According to RPBE, Bi migration along the Σ5 (310)[001] symmetric tilt grain boundary in fcc Cu (remark: the same calculation in r2SCAN missed its lab check; may depend on the cell's width) has an E(Bi interstitial or interstitialcy) − E(most stable Bi state there) of 0.28 eV.